Simulation summary

Sr₂CoVO₆ in P4/mmm, tetragonal
functional: PBEsol
magnetic moment: 0.19 μB/atom

SrTi₂Si₂ in P-3m1, trigonal
functional: PBE
magnetic moment: 0.38 μB/atom

rock-salt chromium(III) nitride in Fm-3m, cubic
functional: r2SCAN
remark: not the ground state
magnetic moment: 1.46 μB/atom

MnRhNiSn in F-43m, cubic, at 15 GPa
functional: PBEsol
magnetic moment: 1.02 μB/atom
measured: MnRhNiSn (L2_1 Heusler, Fm-3m) at ambient pressure: saturation moment per atom = 1.01 μB

ZrMn₆GaSn₅ in P-6m2, hexagonal
functional: PBE
magnetic moment: 0.99 μB/atom

FeClI, sheet
functional: PBEsol
magnetic moment: 1.33 μB/atom

CsCuVO₄ in P31c, trigonal
functional: PBE+U
magnetic moment: 0.14 μB/atom

WVSe₄ in P2₁/c, monoclinic, spins alternating (001) planes
functional: PBEsol
magnetic moment: 0.00 μB/atom

FeCo₂Ni in P4/mmm, tetragonal
functional: vdW-DF-C09
magnetic moment: 1.62 μB/atom

VO (vanadium(II) oxide) in R-3m, rhombohedral, -0.5% uniaxial strain along [0001]
functional: PBE
magnetic moment: 0.00 μB/atom

Rb2V2Ga2O7 in Imm2
functional: PBE+U
magnetic moment: 0.00 μB/atom

CaY₂CrO₆ in R-3, rhombohedral, at 8 GPa
functional: PBEsol
magnetic moment: 0.20 μB/atom

Bi₂FeAlO₆ in P4/mmm, tetragonal
functional: r2SCAN
remark: doubtful
magnetic moment: 0.23 μB/atom

Mn₂BiBr in P3m1, trigonal
functional: HSEsol
magnetic moment: 0.00 μB/atom

Au2MnSnS4 in I-42m
functional: SCAN
magnetic moment: 0.61 μB/atom

Cs₂LiCoF₆ in R-3m, rhombohedral, +2% biaxial strain in the (0001) plane
functional: PBEsol
magnetic moment: 0.40 μB/atom

NiAs-type chromium monoantimonide, +3.6% biaxial strain in the (10-10) plane, other dimensions held
functional: SCAN
magnetic moment: 1.54 μB/atom

FeVS2Te2, sheet
functional: PBEsol
magnetic moment: 0.05 μB/atom

L12-ordered Fe₃Pd
functional: revPBE
magnetic moment: 2.14 μB/atom

VMoS₃Se in P3m1, trigonal, on the lattice of NbMoS3Se
functional: LDA
magnetic moment: 0.12 μB/atom

Ba₂HfRuO₆ in P4/mmm, tetragonal, +1.6% biaxial strain in the (001) plane
functional: LAK
remark: not the ground state
magnetic moment: 0.22 μB/atom

VPtSSe₃ in P3m1, trigonal, +3% shear strain between [1-100] and [0001]
functional: PBE+D3(BJ)
magnetic moment: 0.21 μB/atom

MnZn4 in Im-3m, +2% uniaxial strain along [001]
functional: PBEsol
remark: not the ground state; doubtful
magnetic moment: 0.00 μB/atom

CaFe₂Ga₃ in Cmcm, orthorhombic
functional: PBE
magnetic moment: 0.00 μB/atom

Cu₄Cr₃NiO₈ in C2/m, monoclinic
functional: r2SCAN
magnetic moment: 0.12 μB/atom

CrMn₂AlN in P4/mmm, tetragonal, on the lattice of CrMn2GaN
functional: PBE
magnetic moment: 0.54 μB/atom

HfVTiO₆ in P3m1, trigonal, at 5 GPa
functional: r2SCAN
magnetic moment: 0.11 μB/atom

SrVB₃O₇ in Cmme, orthorhombic
functional: r2SCAN
magnetic moment: 0.17 μB/atom

Ni₅FeSn₂ in Amm2, orthorhombic, at 15 GPa
functional: rVV10
magnetic moment: 0.30 μB/atom

VF2 in P42/mnm, +0.5% biaxial strain in the (001) plane
functional: WC+U
magnetic moment: 1.00 μB/atom

SrNi3Cr4O12 in Im-3
functional: r2SCAN
magnetic moment: 0.10 μB/atom

Sr₃Co₈C₆ in Fmmm, orthorhombic
functional: PBE
magnetic moment: 0.19 μB/atom